DFT results

Mn2Fe5Al in I4/mmm; r²SCAN; average Mn Bader charge 0.17 e; average Fe Bader charge -0.34 e; average Al Bader charge 1.37 e
ZrW2O8 in P213; r²SCAN; average Zr Bader charge 2.80 e; average W Bader charge 3.03 e; average O Bader charge -1.11 e
CaAgZn$_{10}$ in No. 47; r²SCAN; average Ca Bader charge 1.36 e; average Ag Bader charge -0.04 e; average Zn Bader charge -0.13 e
Mg2MnF6 in P-31m; r2SCAN+U; average Mg Bader charge 1.79 e; average Mn Bader charge 1.68 e; average F Bader charge -0.88 e
TaNi$_{6}$Cu$_{5}$ in No. 10; r²SCAN; average Ta Bader charge 1.29 e; average Ni Bader charge -0.20 e; average Cu Bader charge -0.02 e
ZnCoF$_{5}$ in No. 15; r2SCAN+U; average Zn Bader charge 1.57 e; average Co Bader charge 2.01 e; average F Bader charge -0.72 e
Fe$_{14}$CoSi in No. 65; r²SCAN; average Fe Bader charge 0.04 e; average Co Bader charge -0.18 e; average Si Bader charge -0.38 e
Y$_{8}$PtZn$_{2}$ in No. 12; r²SCAN; average Y Bader charge 1.05 e; average Pt Bader charge -3.32 e; average Zn Bader charge -2.53 e
Zn$_{2}$In in No. 194; r²SCAN; average Zn Bader charge -0.06 e; average In Bader charge 0.11 e
RbAgPb$_{2}$Br$_{6}$ in No. 146; r2SCAN+rVV10; average Rb Bader charge 0.85 e; average Ag Bader charge 0.55 e; average Pb Bader charge 1.20 e; average Br Bader charge -0.63 e
ScHf4N5 in I4/m; r²SCAN; average Sc Bader charge 1.74 e; average Hf Bader charge 2.07 e; average N Bader charge -2.00 e
RhIrIn$_{2}$ in No. 47; r²SCAN; average Rh Bader charge -0.65 e; average Ir Bader charge -0.95 e; average In Bader charge 0.80 e
Pt$_{4}$AgZn$_{8}$ in No. 25; r²SCAN; average Pt Bader charge -0.85 e; average Ag Bader charge -0.06 e; average Zn Bader charge 0.43 e
CsVMo2O8 in P-3m1; r2SCAN+U; average Cs Bader charge 0.91 e; average V Bader charge 2.10 e; average Mo Bader charge 2.76 e; average O Bader charge -1.07 e
Sb$_{2}$SeS$_{2}$ in No. 12; r2SCAN+rVV10; average Sb Bader charge 1.14 e; average Se Bader charge -0.73 e; average S Bader charge -0.78 e
Li$_{8}$BaAg$_{4}$ in No. 139; r²SCAN; average Li Bader charge 0.85 e; average Ba Bader charge 1.05 e; average Ag Bader charge -1.95 e
MgAg6Al2 in C2/c; r²SCAN; average Mg Bader charge 1.57 e; average Ag Bader charge -0.64 e; average Al Bader charge 1.13 e
Hf$_{3}$Zr$_{3}$CuSb$_{2}$ in No. 189; r²SCAN; average Hf Bader charge 0.81 e; average Zr Bader charge 1.06 e; average Cu Bader charge -1.89 e; average Sb Bader charge -1.86 e
Sr2AuZn4Si3 in P-4m2; r²SCAN; average Sr Bader charge 1.38 e; average Au Bader charge -0.92 e; average Zn Bader charge 0.07 e; average Si Bader charge -0.70 e
NbNiRuRh in No. 47; r²SCAN; average Nb Bader charge 1.39 e; average Ni Bader charge -0.23 e; average Ru Bader charge -0.48 e; average Rh Bader charge -0.67 e
CaLa$_{2}$Pd in No. 63; r²SCAN; average Ca Bader charge 1.17 e; average La Bader charge 0.41 e; average Pd Bader charge -1.99 e
Mo$_{2}$CoRh in No. 47; r²SCAN; average Mo Bader charge 0.53 e; average Co Bader charge -0.26 e; average Rh Bader charge -0.80 e
Ca$_{2}$CuAu$_{3}$Ge$_{4}$ in No. 115; r²SCAN; average Ca Bader charge 1.46 e; average Cu Bader charge -0.04 e; average Au Bader charge -0.97 e; average Ge Bader charge 0.01 e
UO$_{2}$(H$_{2}$PO$_{2}$)$_{2}$·H$_{2}$O in No. 14; r2SCAN+rVV10; average U Bader charge 3.14 e; average H Bader charge -0.15 e; average P Bader charge 3.42 e; average O Bader charge -1.30 e